When the Ni₂H(101̄0) surface (P3̄m1, No. 164) (10.9 Å film) is calculated with r2SCAN+rVV10 (remark: doubtful: it includes the strain energy of another functional's geometry), the γ_surf is 2.53 J m⁻².
We ran HSE06 on the Sc₃RhAl₃Si₂(101̄0) surface (P6̄2m, No. 189) (17.1 Å film) (remark: doubtful: it includes the strain energy of another functional's geometry) and found that its γ_surf is 1.56 J m⁻².
We ran r²SCAN on the (100) surface of MoNi5 (Cmmm) (3.6 Å film) and found that its γ_surf is 2.64 J m⁻².
When the (11-20) surface of MgHf2C (R3m) (9.8 Å film) is calculated with r²SCAN, the γ_surf is 2.05 J m⁻².
When the SrMnTeO₆(112̄0) surface (P312, No. 149) (5.1 Å film) is calculated with r2SCAN+rVV10 (remark: doubtful: it includes the strain energy of another functional's geometry), the γ_surf is 1.35 J m⁻².
When the Sr₃SiO(0 0 1) surface (Pnma, No. 62) (14.1 Å film) is calculated with HSE06, the γ_surf is 0.60 J m⁻².
We ran HISS on the In₄AlP₂As₃(0 1 0) surface (Cm, No. 8) (8.4 Å film) (remark: doubtful: it includes the strain energy of another functional's geometry) and found that its γ_surf is 0.70 J m⁻².
When the (110) surface of WPt5Zn4 (P4/mmm) (7.9 Å film) is calculated with OFR2 (remark: doubtful: it includes the strain energy of another functional's geometry), the γ_surf is 2.05 J m⁻².
When the (101) surface of Sc4IrBi2 (I4/mcm) (12.3 Å film) is calculated with HSE12 (remark: doubtful: it includes the strain energy of another functional's geometry), the γ_surf is 1.18 J m⁻².
We ran MACE-MPA-0 (machine-learned potential) on the (110) surface of VNi2Al3 (P4/mmm) (5.9 Å film) and found that its γ_surf is 1.57 J m⁻².
We ran r²SCAN on the (001) surface of KTaO3 (C2/c) (10.5 Å film) and found that its γ_surf is 0.66 J m⁻².
When the Zr₃Au(1 1 0) surface (P4/mmm, No. 123) (6.8 Å film) is calculated with r2SCAN+SOC, the γ_surf is 1.68 J m⁻².
When the CaIn₂Ge₂(112̄0) surface (P3̄m1, No. 164) (8.9 Å film) is calculated with optB88-vdW (remark: doubtful: it includes the strain energy of another functional's geometry), the γ_surf is 0.69 J m⁻².
When the ZrMnPt₂(1 0 0) surface (I4̄m2, No. 119) (3.9 Å film) is calculated with vdW-DF-C09 (remark: doubtful: it includes the strain energy of another functional's geometry), the γ_surf is 2.45 J m⁻².
When the L21 TiPd₂In(1 1 0) surface (9.0 Å film) is calculated with GGA-PBEsol, the γ_surf is 1.50 J m⁻².
When the ScZrTiAl(1 0 0) surface (P4/nmm, No. 129) (4.2 Å film) is calculated with HSE06 (remark: doubtful: it includes the strain energy of another functional's geometry), the γ_surf is 1.46 J m⁻².
We ran HSE03+SOC on the W₂GeSi₃(0 1 0) surface (P2₁/m, No. 11) (9.1 Å film) (remark: doubtful: it includes the strain energy of another functional's geometry) and found that its γ_surf is 2.33 J m⁻².
When the RuIrPd(112̄0) surface (P3m1, No. 156) (4.1 Å film) is calculated with r²SCAN, the γ_surf is 2.66 J m⁻².
We ran vdW-DF2 on the BaCa₂Br₆(112̄0) surface (P3̄1m, No. 162) (14.7 Å film) (remark: doubtful: it includes the strain energy of another functional's geometry) and found that its γ_surf is 0.32 J m⁻².
When the Ag₂TeS₃(0 1 0) surface (Cc, No. 9) (17.0 Å film) is calculated with HISS+SOC (remark: doubtful: it includes the strain energy of another functional's geometry), the γ_surf is 0.26 J m⁻².
We ran HSE06 on the RhCo(1 1 0) surface (I4₁/amd, No. 141) (5.1 Å film) (remark: doubtful: it includes the strain energy of another functional's geometry) and found that its γ_surf is 1.95 J m⁻².
We ran r²SCAN on the CaSc₄Ga₅(1 1 0) surface (P4/mmm, No. 123) (9.5 Å film) and found that its γ_surf is 1.07 J m⁻².
We ran r²SCAN on the Y₂AgSe(0 0 1) surface (Cmcm, No. 63) (8.3 Å film) and found that its γ_surf is 1.08 J m⁻².
We ran r²SCAN on the SrPtAl₂Si(1 0 0) surface (I4mm, No. 107) (12.6 Å film) and found that its γ_surf is 1.17 J m⁻².
We ran r²SCAN on the (100) surface of Ti3Al (I4/mmm) (7.9 Å film) and found that its γ_surf is 1.97 J m⁻².
We ran vdW-DF on the ScZr₂Zn₃(1 1 0) surface (P4/mmm, No. 123) (9.3 Å film) (remark: doubtful: it includes the strain energy of another functional's geometry) and found that its γ_surf is 1.64 J m⁻².
We ran PET-OMat-S (machine-learned potential) on the Nb₃MoRu₂(1 0 0) surface (Cmmm, No. 65) (8.9 Å film) and found that its γ_surf is 2.30 J m⁻².
We ran GGA-PBEsol on the PtSeTe(0 1 0) surface (C2/m, No. 12) (9.9 Å film) and found that its γ_surf is 0.92 J m⁻².
We ran r²SCAN on the PbCd₄Te₅(1 0 0) surface (Imm2, No. 44) (4.6 Å film) and found that its γ_surf is 0.21 J m⁻².
We ran r2SCAN+SOC on the (110) surface of Ba3Au4Cu2 (C2/m) (8.5 Å film) (remark: doubtful: it includes the strain energy of another functional's geometry) and found that its γ_surf is 0.73 J m⁻².
When the Sc₄NbCo₅(1 1 0) surface (P4/mmm, No. 123) (8.7 Å film) is calculated with HISS (remark: doubtful: it includes the strain energy of another functional's geometry), the γ_surf is 1.91 J m⁻².
We ran HSE06 on the (110) surface of Fe3CoNi (P4mm) (6.9 Å film) (remark: doubtful: it includes the strain energy of another functional's geometry) and found that its γ_surf is 1.78 J m⁻².